Computed values

According to MS1, neutral H at an interstitial site in monoclinic AlNbO4 (C2/c) (24-site supercell) has a net spin magnetization integrated over the cell of 1 Bohr magnetons and a highest spin magnetic moment among all atomic sites of 0.731 Bohr magnetons.

At the DFT-PBEsol level, In8BiAs9 (R3m) (far pair) (remark: doubtful) shows a net spin magnetization integrated over the cell of 0.146 Bohr magnetons, a highest spin magnetic moment among all atomic sites of 0.011 Bohr magnetons and a pair association energy (negative favors association) of -0.020 eV.

At the DFT-r2SCAN level, C substituting for N in tetragonal ZnTiN2 (I-42d) (1 of 16 replaced) shows a net spin magnetization integrated over the cell of 1 Bohr magnetons and a highest spin magnetic moment among all atomic sites of 0.388 Bohr magnetons.

At the DFT-PBEsol level, a neutral In monovacancy (site 2 of 6) in orthorhombic ordered InP0.875As0.125 (Amm2) (32-site supercell) (remark: doubtful) shows a net spin magnetization integrated over the cell of 0.157 Bohr magnetons and a highest spin magnetic moment among all atomic sites of 0.014 Bohr magnetons.

At the WC level, Ir substituting for Ga in zinc-blende GaAs (1 of 16 replaced) (remark: doubtful: the moment doesn't fit the electron count, so bands are partly filled on this k-mesh) shows a net spin magnetization integrated over the cell of 0.570 Bohr magnetons and a highest spin magnetic moment among all atomic sites of 0.174 Bohr magnetons.

According to HSE03, Sb substituting for Te (site 5 of 6) in MgCd4ZnTe6 (P3m1) (16.7% Sb) (remark: doubtful: a missing or small moment may come from starting with too little spin, or none) has a net spin magnetization integrated over the cell of 0.000 Bohr magnetons and a highest spin magnetic moment among all atomic sites of 0.000 Bohr magnetons.

At the DFT-r2SCAN level, Al substituting for Fe in FeRh2Se4 (P-1) (1 in 4) (remark: doubtful: the moment doesn't fit the electron count, so bands are partly filled on this k-mesh) shows a net spin magnetization integrated over the cell of 3.513 Bohr magnetons and a highest spin magnetic moment among all atomic sites of 3.258 Bohr magnetons.

At the DFT-r2SCAN level, a neutral La monovacancy in monoclinic Li2LaBiSe4 (P2/m) (32-site supercell) (remark: doubtful: the moment doesn't fit the electron count, so bands are partly filled on this k-mesh) shows a net spin magnetization integrated over the cell of 1.12 Bohr magnetons and a highest spin magnetic moment among all atomic sites of 0.105 Bohr magnetons.

At the DFT (LDA) level, a neutral N monovacancy (site 2 of 7) in orthorhombic Sc4In2AlN7 (Imm2) (28-site supercell) (remark: doubtful) shows a net spin magnetization integrated over the cell of 0.000 Bohr magnetons and a highest spin magnetic moment among all atomic sites of 0.000 Bohr magnetons.

According to DFT-r2SCAN, Mo substituting for Ga (4-fold site) in α-Ga4GeO8 (8.33% Mo-doped) has a net spin magnetization integrated over the cell of 1.002 Bohr magnetons.

According to PBEsol+SOC, Fe substituting for Ge (3-fold site) in rhombohedral ZrGe2N4 (R3m) (1 of 8 replaced) has a net spin magnetization integrated over the cell of 3.999 Bohr magnetons, a highest spin magnetic moment among all atomic sites of 3.044 Bohr magnetons and a maximum absolute local orbital moment of 0.011 Bohr magnetons.

According to DFT-PBEsol, Ga substituting for Pb in orthorhombic Rb2PbO3 (Pnma) (1 of 4 replaced) has a net spin magnetization integrated over the cell of 0.968 Bohr magnetons and a highest spin magnetic moment among all atomic sites of 0.438 Bohr magnetons.